DFT results

zero-bias junction of w-AlN(0001) with C-terminated TiC(111) on both sides, 8 cation layers thick, rock-salt TiC strained to match the film, abrupt interfaces, single domain by RPBE on r²SCAN+rVV10 geometries (remark: not checked against measurements) → out-of-plane internal field E$_{int}$ in the film (positive if parallel to the polarization) 14.2 MV/cm
C-type Y$_2$O$_3$, tin-for-yttrium substitution, energetically preferred configuration in each charge state by DD-r²SCAN (remark: not checked against measurements) → relaxation volume of the defect with charge +1, electron chemical potential at the VBM -8.8 Å³, V$_{rel}$ (q = +1, E$_F$ = CBM) -4.1 Å³, change in formation energy per unit tensile biaxial strain in the (001) plane for charge state +1 with the Fermi level at the valence band maximum 86 meV/%, dE_f/dε for uniaxial stress ∥ [110] (ε > 0 in tension, q = +1, E$_F$ = E$_{VBM}$, min. over orientations) 25 meV/%, formation energy change per unit tensile strain under [110] uniaxial stress, highest value over orientations, q = +1, E$_F$ at the valence band maximum 44 meV/%
amorphous HfO$_2$ with 6.7 OH groups/nm², O atom (in ClOS; bonded to S, and to Hf of the surface) of reacted SOCl2 (split into ClO2S (with O from the slab, on Hf) and Cl (on Hf)), adsorption density 0.84 nm⁻² by HSE06 ΔSCF on r²SCAN+rVV10 geometries (remark: its lab check passed, but had no case like this; one small patch, and a learned potential made the glass; other products may be lower) → O 1s core ionization energy (relative to the vacuum level of the surface with no adsorbate, calibrated using one experimental peak) 536.41 eV, O 1s binding energy shift relative to the substrate peak 2.06 eV
interstitial H near the interface of amorphous Al2O3 on amorphous In3GaZn2O8, 0.5 Å into the amorphous In3GaZn2O8 from interface 1, bonded to 1 O at charge +1, bonded to 1 In + 1 Zn at charge -1 by HSE06 (remark: one site in one model; shallow levels aren't counted; its depth differs with its charge) → stable defect charge from VBM to CBM of amorphous In$_3$GaZn$_2$O$_8$ 1 e
O-vacancy defect near the interface of an amorphous SiO$_2$ film on amorphous InGaZnO$_4$, a-InGaZnO$_4$ side, 3.1 Å from interface 2, local coordination 1 Ga + 1 In + 1 Zn by HSE06 (remark: one site in one model; a metastable level; the glass itself may hold the carrier; this method missed its lab check) → E − E$_V$ of amorphous InGaZnO$_4$ for the vertical +1 → 0 transition 3.15 eV, lattice relaxation energy following the vertical +1 → 0 transition 0.89 eV, E − E$_V$ of amorphous InGaZnO$_4$ for the vertical 0 → +1 transition 1.19 eV, lattice relaxation energy following the vertical 0 → +1 transition 1.07 eV, ΔQ between the relaxed geometries of charge states +1 and 0 5.1 amu^½ Å
otherwise H-terminated Si(001)-2×1, band of the antisymmetric Si-H stretch of SiH2 bonded to two Si (one mode per cell) at the reacting site after the step Si2H6(g) → Si2H5* + H* (at the two atoms of one dimer (bare Si and bare Si)), computational cell 2.4 nm² in area by r²SCAN+rVV10 (remark: the product may have lower forms) → harmonic wavenumber 2186 cm^-1, anharmonic wavenumber ν̃_anh (Morse approximation) 2108 cm^-1, ν̃_harm with H replaced by ²H 1578 cm^-1
Ta$_3$Ga$_2$ intermetallic [P4/mbm] by r2SCAN → unit-cell parameter a 6.854 Å, c-axis length 3.498 Å
interstitial H at the metastable form of the coincidence interface of Si-terminated NiSi2(111) with N-terminated TiN(111), A = 0.88 nm² per solute, coincidence lattice of 7:12 surface meshes, azimuthal rotation 10.9°, TiN strained by -2.8% and -2.8% by r2SCAN (remark: this method missed its lab check; an idealized interface, with no sites tried inside the TiN; the clean interface may be only metastable; the conductor would break within itself first; the fracture surfaces are metastable) → solute-induced change in the work of separation per solute atom in the Rice-Wang model, solute on the NiSi$_2$ side after fracture (negative = embrittling) -0.46 eV, ΔW$_{sep}$ (solute on the NiSi$_2$ fracture surface) -0.08 J m-2
surface reaction CH$_3$CH$_2$CH$_2$C_ads → CH$_3$CH$_2$CHC_ads + H_ads on single-crystal Ru(0001) by RPBE//rev-vdW-DF2 (remark: not checked against measurements) → ΔE of reaction with adsorbates at infinite separation -0.08 eV
amorphous In-Zn oxide (In:Zn = 1:1), Zn atom (bonded to 4 O; 3.93 Å from the defect) at an O vacancy holding one H (charge +1; as H on metal; the missing O was bonded to 4 In; nearest metals In at 2.1 Å, In at 2.2 Å, In at 2.8 Å, Zn at 3.2 Å and In at 3.2 Å) by r2SCAN (remark: not checked against measurements; a learned potential made the glass; includes a lasting rearrangement of the glass; without the cell's charged background, about 0.2 eV higher per unit of positive charge; with the core hole its sign may differ) → Zn 1s binding energy shift without final-state effects, relative to the Zn average in the defect-free film -0.09 eV, defect-induced initial-state shift in the Zn 1s binding energy of the same atom 0.05 eV
SiF$_2$ on Mo(321) by r²SCAN+rVV10//rev-vdW-DF2 (remark: the same calculation in rev-vdW-DF2 missed its lab check) → adsorption energy E$_{ads}$ (negative = bound) -3.53 eV, formation energy w.r.t. HF(g) + SiH$_4$(g) + H$_2$(g) -4.38 eV
the gas-phase dissociative ionization e⁻ + nPrCOOH → CH3CH2CHC(O)OH + H⁺ + 2 e⁻, parent molecule: butyric acid by r²SCAN-D4//ωB97X-D3(BJ) → 0 K thermochemical limit for the reaction 17.31 eV
isolated slab with 8 metal-atom layers built from bulk P21/c ZrO$_2$ in the (011) orientation, surface substitution 3 O → 2 N, coverage 1 per 38 Å² on each side by HSE06 on r²SCAN+rVV10 geometries (remark: not checked against measurements) → surface energy (mean of both faces, relative to the crystal and free NH3 and H2O at 0 K) 3.42 J m-2, formation energy relative to bulk monoclinic P21/c and gas-phase NH$_3$ and H$_2$O at 0 K 1012.0 meV per cation, formation energy from the clean slab per 2 N substituted for 3 O (NH$_3$ consumed, H$_2$O released, negative if exothermic) 4.578 eV, absolute difference in E$_{vac}$ between the top and bottom surfaces 0.00 eV, ionization energy shift with respect to the bare film (referenced to the bulk band edge, average of both faces) -0.52 eV
intermediate in the aqueous cleavage of the Ge-Ge bond of GeH(OH)2-GeH3 (a cluster model of germanium) by water, 3 further explicit waters, in pure water, direct path with no adduct; at this point: with the bond broken and a new group on the center by B3LYP-D4/C-PCM → Ge–Ge(leaving group) distance 4.414 Å
surface reaction IrH(PF$_3$)_ads → Ir(PF$_3$)_ads + H_ads on single-crystal Ir(111) by rev-vdW-DF2 → breaking Ir-H bond distance at the TS 2.89 Å, ν‡ (magnitude of the imaginary frequency, fixed slab) 410 cm^-1, net QTAIM charge on the adsorbate in the transition state -0.08 e, ZPVE correction to the forward barrier height -0.07 eV
the reactant complex of the gas-phase reaction Hf(CH3O)3Cp + SiH3NHSiH3 → Hf(N(SiH3)2)(CH3O)3 + CpH, singlet; second reactant: a molecular model of an imide bridge; surface modeled: silicon nitride by PBE0-D3(BJ)//ωB97X-D3(BJ) (remark: not checked against measurements) → ΔH(298 K) relative to separated reactants -27.3 kJ/mol